Compound & Case & Theory & Remark & Result \\
\hline
amorphous In-Ga-Zn oxide (In:Ga:Zn = 3:1:1) & O atom (bonded to 3 In at 2.03 to 2.09 Å), defect-free, quenched sample 2 & HSE06 on r2SCAN geometries & such values missed their lab check; a learned potential made the glass & electric quadrupole coupling constant C_Q of the O-17 nucleus 5.24 MHz \\
amorphous indium gallium oxide with an atomic In:Ga ratio of 1:2 & O atom (bonded to 2 In and 1 Ga at 1.88 to 2.13 Å), melt-quench model no. 2, without defects & r²SCAN & such values missed their lab check; a learned potential made the glass & electric quadrupole coupling constant C_Q of the O-17 nucleus 4.89 MHz; quadrupolar asymmetry parameter η$_Q$ 0.43 \\
amorphous InGaZnO_x (In/Ga/Zn molar ratio 1/1/4) & O atom (bonded to 1 In, 1 Ga and 2 Zn; 3.83 Å from the defect) at interstitial H (charge -1; as H on metal; nearest metals Ga at 1.5 Å, Ga at 2.3 Å, Zn at 2.5 Å, Zn at 3.0 Å and Ga at 3.1 Å) & LAK on r2SCAN geometries & such values missed their lab check; a learned potential made the glass; usually not the lowest form at this charge & electric quadrupole coupling constant C_Q of the O-17 nucleus 2.32 MHz \\
amorphous InGaZnO_x (In/Ga/Zn molar ratio 5/1/3) & O atom (bonded to 2 In, 1 Ga and 1 Zn; to 3 In and 1 Ga without the defect; 3.68 Å from the defect) at an O vacancy holding two H (charge +2; as one H on metal and a hydroxyl; the missing O was bonded to 3 In and 1 Zn; nearest metals In at 2.1 Å, In at 2.1 Å, In at 2.6 Å, Zn at 2.7 Å and In at 3.6 Å) & HSE06 on r2SCAN geometries & such values missed their lab check; a learned potential made the glass; includes a lasting rearrangement of the glass & electric quadrupole coupling constant C_Q of the O-17 nucleus 3.62 MHz \\
amorphous InGaZnO_x (In/Ga/Zn molar ratio 1/3/6) & O atom (bonded to 1 In and 3 Zn at 2.01 to 2.33 Å), melt-quench model no. 4, without defects & r²SCAN & such values missed their lab check; a learned potential made the glass & electric quadrupole coupling constant C_Q of the O-17 nucleus 4.47 MHz; quadrupolar asymmetry parameter η$_Q$ 0.49 \\
amorphous InGaZnO_x (In/Ga/Zn molar ratio 3/1/2) & O atom (bonded to 3 In and 1 Ga; 3.83 Å from the defect) at interstitial H (charge +1; as a hydroxyl; nearest metals Zn at 2.3 Å, Ga at 2.4 Å, Zn at 2.7 Å, In at 2.8 Å and Ga at 2.9 Å) & r²SCAN & such values missed their lab check; a learned potential made the glass; the sign means little, as η is near 1 & electric quadrupole coupling constant C_Q of the O-17 nucleus -3.44 MHz; quadrupolar asymmetry parameter η$_Q$ 0.91 \\
amorphous In-Ga-Zn oxide (In:Ga:Zn = 1:2:1) & O atom (bonded to 1 In and 2 Ga; 3.95 Å from the defect) at an O vacancy holding two H (charge 0; as two H on metals; the missing O was bonded to 1 Ga and 3 Zn; nearest metals Zn at 1.7 Å, Zn at 1.9 Å, Zn at 1.9 Å, Ga at 2.4 Å and In at 3.5 Å) & r²SCAN & such values missed their lab check; a learned potential made the glass; includes a lasting rearrangement of the glass & electric quadrupole coupling constant C_Q of the O-17 nucleus 6.16 MHz; quadrupolar asymmetry parameter η$_Q$ 0.49 \\
InGaZnO$_4$ in a low-density amorphous state at 4.75 g/cm³ & O atom (bonded to 1 In and 2 Zn; 3.26 Å from the defect) at an O vacancy holding one H (charge +1; as H on metal; the missing O was bonded to 1 In, 1 Ga and 1 Zn; nearest metals Zn at 1.8 Å, Ga at 2.2 Å, In at 2.2 Å, Ga at 3.2 Å and Zn at 3.7 Å) & LAK on r2SCAN geometries & such values missed their lab check; a learned potential made the glass & electric quadrupole coupling constant C_Q of the O-17 nucleus 5.26 MHz \\
amorphous indium gallium oxide with an atomic In:Ga ratio of 1:5 & O atom (bonded to 1 In and 2 Ga; to 2 In and 2 Ga without the defect; 3.89 Å from the defect) at an O vacancy (charge +2; the missing O was bonded to 1 In and 3 Ga; nearest metals In at 2.0 Å, Ga at 2.2 Å, Ga at 2.4 Å, Ga at 2.8 Å and Ga at 3.3 Å) & r²SCAN & such values missed their lab check; a learned potential made the glass; includes a lasting rearrangement of the glass & electric quadrupole coupling constant C_Q of the O-17 nucleus 4.64 MHz; quadrupolar asymmetry parameter η$_Q$ 0.56 \\
amorphous InGaZnO_x (In/Ga/Zn molar ratio 1/3/2) & O atom (bonded to 2 In and 1 Zn; 2.86 Å from the defect) at interstitial H (charge +1; as a hydroxyl; nearest metals Ga at 2.4 Å, Zn at 2.5 Å, Ga at 2.9 Å, In at 3.0 Å and In at 3.0 Å) & HSE06 on r2SCAN geometries & such values missed their lab check; a learned potential made the glass & electric quadrupole coupling constant C_Q of the O-17 nucleus 6.55 MHz \\
amorphous InGaZnO_x (In/Ga/Zn molar ratio 2/2/1) & O atom (bonded to 3 Ga at 1.85 to 2.04 Å), melt-quench model no. 6, without defects & r²SCAN & such values missed their lab check; a learned potential made the glass; the sign means little, as η is near 1 & electric quadrupole coupling constant C_Q of the O-17 nucleus 5.15 MHz; quadrupolar asymmetry parameter η$_Q$ 0.90 \\
amorphous indium zinc oxide with an atomic In:Zn ratio of 1:3 & O atom (bonded to 3 Zn; 2.72 Å from the defect) at interstitial H (charge +1; as a hydroxyl; nearest metals Zn at 2.3 Å, In at 2.7 Å, Zn at 2.7 Å, Zn at 2.8 Å and In at 2.8 Å) & LAK on r2SCAN geometries & such values missed their lab check; a learned potential made the glass & electric quadrupole coupling constant C_Q of the O-17 nucleus 3.77 MHz \\
amorphous InGaZnO_x (In/Ga/Zn molar ratio 5/1/6) & O atom (bonded to 3 In; 3.08 Å from the defect) at an O vacancy (charge +2; the missing O was bonded to 2 In and 2 Zn; nearest metals In at 2.5 Å, Zn at 2.6 Å, Zn at 2.6 Å, Zn at 2.6 Å and In at 2.7 Å) & LAK on r2SCAN geometries & such values missed their lab check; a learned potential made the glass; the sign means little, as η is near 1 & electric quadrupole coupling constant C_Q of the O-17 nucleus -3.21 MHz \\
amorphous InGaZnO_x (In/Ga/Zn molar ratio 2/1/1) & O atom (bonded to 2 In and 2 Zn; 2.77 Å from the defect) at an O vacancy (charge +2; the missing O was bonded to 3 In and 1 Zn; nearest metals In at 2.4 Å, Zn at 2.5 Å, In at 2.6 Å, In at 2.6 Å and In at 3.4 Å) & LAK on r2SCAN geometries & such values missed their lab check; a learned potential made the glass & electric quadrupole coupling constant C_Q of the O-17 nucleus -1.55 MHz \\
amorphous indium gallium oxide with an atomic In:Ga ratio of 3:1 & O atom (bonded to 3 In and 1 Ga at 2.09 to 2.38 Å), melt-quench model no. 4, without defects & LAK on r2SCAN geometries & such values missed their lab check; a learned potential made the glass; the sign means little, as η is near 1 & electric quadrupole coupling constant C_Q of the O-17 nucleus 2.37 MHz \\
amorphous indium zinc oxide with an atomic In:Zn ratio of 1:5 & O atom (bonded to 2 In and 3 Zn; 3.31 Å from the defect) at an O vacancy (charge 0; the missing O was bonded to 1 In and 3 Zn; nearest metals Zn at 1.7 Å, Zn at 1.8 Å, Zn at 2.1 Å, In at 2.2 Å and Zn at 2.9 Å) & LAK on r2SCAN geometries & such values missed their lab check; a learned potential made the glass; it may ionize in a larger cell; the sign means little, as η is near 1 & electric quadrupole coupling constant C_Q of the O-17 nucleus -2.68 MHz \\
amorphous InGaZnO_x (In/Ga/Zn molar ratio 1/4/1) & O atom (neighbours Ga at 1.83 Å (which has 5 O), Ga at 1.90 Å (3 O), Ga at 1.92 Å (5 O); 2.64 Å from the defect) at an O vacancy holding one H (charge -1; as H on metal; the missing O was bonded to 1 In and 2 Ga; nearest metals Ga at 1.4 Å, In at 1.9 Å, Ga at 2.1 Å, In at 3.4 Å and Ga at 3.5 Å) & r²SCAN & such values missed their lab check; a learned potential made the glass; metals trap two of the electrons, and in HSE06 such forms are almost never as stable as charge +1 & electric quadrupole coupling constant C_Q of the O-17 nucleus 5.34 MHz; quadrupolar asymmetry parameter η$_Q$ 0.30 \\
amorphous indium gallium oxide with an atomic In:Ga ratio of 2:1 & O atom (neighbours Ga at 1.86 Å (which has 4 O), In at 2.04 Å (5 O), In at 2.13 Å (6 O); 3.12 Å from the defect) at an O vacancy holding one H (charge -1; as H on metal; the missing O was bonded to 2 In and 1 Ga; nearest metals In at 1.8 Å, In at 2.2 Å, Ga at 2.9 Å, Ga at 3.2 Å and Ga at 3.2 Å) & LAK on r2SCAN geometries & such values missed their lab check; a learned potential made the glass; it may ionize in a larger cell; metals trap two of the electrons, and in HSE06 such forms are almost never as stable as charge +1 & electric quadrupole coupling constant C_Q of the O-17 nucleus 4.96 MHz; quadrupolar asymmetry parameter η$_Q$ 0.81 \\
amorphous In-Zn oxide (In:Zn = 5:1) & O atom (bonded to 3 In at 2.07 to 2.22 Å), defect-free, quenched sample 2 & LAK on r2SCAN geometries & such values missed their lab check; a learned potential made the glass & electric quadrupole coupling constant C_Q of the O-17 nucleus 3.84 MHz \\
amorphous InGaZnO_x (In/Ga/Zn molar ratio 10/1/1) & O atom (bonded to 3 In and 1 Zn; 3.44 Å from the defect) at interstitial H (charge -1; as a hydroxyl; nearest metals In at 2.5 Å, In at 2.6 Å, In at 2.8 Å, In at 2.8 Å and Zn at 3.4 Å) & LAK on r2SCAN geometries & such values missed their lab check; a learned potential made the glass; it may ionize in a larger cell; metals trap two of the electrons, and in HSE06 such forms are almost never as stable as charge +1 & electric quadrupole coupling constant C_Q of the O-17 nucleus -2.78 MHz \\
amorphous InGaZnO_x (In/Ga/Zn molar ratio 2/1/3) & O atom (bonded to 1 Ga and 2 Zn at 1.77 to 1.97 Å), melt-quench model no. 2, without defects & LAK on r2SCAN geometries & such values missed their lab check; a learned potential made the glass & electric quadrupole coupling constant C_Q of the O-17 nucleus 4.30 MHz \\
amorphous indium gallium oxide with an atomic In:Ga ratio of 1:1 & O atom (bonded to 4 In; 3.24 Å from the defect) at an O vacancy holding one H (charge -1; as H on metal; the missing O was bonded to 3 In; nearest metals In at 1.6 Å, In at 2.1 Å, Ga at 3.1 Å, In at 3.5 Å and In at 3.6 Å) & LAK on r2SCAN geometries & such values missed their lab check; a learned potential made the glass; it may ionize in a larger cell; metals trap two of the electrons, and in HSE06 such forms are almost never as stable as charge +1 & electric quadrupole coupling constant C_Q of the O-17 nucleus 2.09 MHz \\
am-Ga$_2$O$_3$ & O atom (neighbours Ga at 1.90 Å (which has 4 O), Ga at 2.00 Å (4 O), Ga at 2.12 Å (4 O), Ga at 2.14 Å (5 O); 2.28 Å from the defect) at an O vacancy (charge 0; the missing O was bonded to 3 Ga; nearest metals Ga at 1.5 Å, Ga at 1.7 Å, Ga at 2.0 Å, Ga at 2.8 Å and Ga at 3.1 Å) & r²SCAN & such values missed their lab check; a learned potential made the glass & electric quadrupole coupling constant C_Q of the O-17 nucleus -3.77 MHz; quadrupolar asymmetry parameter η$_Q$ 0.21 \\
amorphous Ga-Zn oxide (Ga:Zn = 1:1) & O atom (bonded to 1 Ga and 2 Zn at 1.85 to 1.97 Å), defect-free, quenched sample 2 & LAK on r2SCAN geometries & such values missed their lab check; a learned potential made the glass & electric quadrupole coupling constant C_Q of the O-17 nucleus 5.32 MHz \\